Calculated properties

With r²SCAN ΔSCF on r²SCAN+rVV10 geometries, we obtain for a surface Hf atom (bonded to 5 O and F, and to C of the adsorbate; 3.3 Å below the adsorbate-free surface's top heavy atom) beside intact adsorbed AlMe3 on a-HfO₂ with F coverage of 6.7 nm⁻² (surface coverage 0.84 nm⁻²) (remark: its lab check passed, but had no case like this; one small patch, and a learned potential made the glass; the surface is metastable, as it has a lower form; its calibration, in a metal, may not carry over; less sure for a transition metal in a compound) an E_B(Hf 4f7/2) (adsorbate-free surface E_vac = 0, calibrated to one experimental line) of 22.67 eV.